| compound | space group | system | functional | remark | result |
|---|---|---|---|---|---|
| trigonal lanthanum monoxide | #164 | - | r2SCAN+rVV10 | - | formation energy -3.06 eV/atom |
| hexagonal MgN2W | #187 | without spin polarization | r²SCAN | - | formation energy -0.95 eV/atom |
| cubic Hf5N8Th | #212 | Va_{N}[0] | r²SCAN | - | change of the net moment by a vacancy 0.00 μB |
| NdCuO3 | Pnma | - | HSE06 | 4f levels left out | calculated least direct gap 1.39 eV |
| tetragonal Ir2Mg2Ta (001) | #139 | sites: 2 | the study of adsorption in the RPA (on RPBE's orbitals and structures) | - | energy of CO on one atom less that at its best other site, in the RPA -0.27 eV |
| trigonal HfMgSc2Te6 | #163 | - | G0W0 with spin-orbit coupling | - | calculated band gap 0.90 eV |
| monoclinic MoNb2O13WZr | #6 | - | r²SCAN | - | magnetic moment 0.00 μB/atom |
| trigonal In3SSe3 | #164 | - | r2SCAN+rVV10 | - | magnetic moment 0.00 μB/atom |